Calculated properties

formula & system & method & remark & host-core-aligned shift of the valence band maximum (VBM) with doping [eV] & Bloch character retained by the valence band edge [%] & Se share of the VB edge [%] & ΔEC on doping (host-core aligned) [eV] & retained spectral weight at the conduction band minimum (CBM) [%] & Se contribution to the conduction band minimum [%] \\
\hline
BAs (F-43m) with Se on 3.12% of the As sites (1.1×10²¹ cm⁻³) & periodic array of neutral dopants, at the undoped r2SCAN lattice, no spin-orbit coupling & LAK on r2SCAN geometries & not checked against measurements & -0.076 & 99 & 1.3 & -0.104 & 97 & 5.3 \\